DFT results

When Ag<sub>2</sub>SnSSe<sub>2</sub> (Cmc2<sub>1</sub>) is calculated with r2SCAN meta-GGA (remark: doubtful: the gap is so narrow that the bands may be inverted), the hole eff. mass (directional harmonic avg.) is 1.198 m_e. When MgHgZn3Te5 (Imm2) is calculated with rSCAN, the hole eff. mass (directional harmonic avg.) is 0.246 m_e.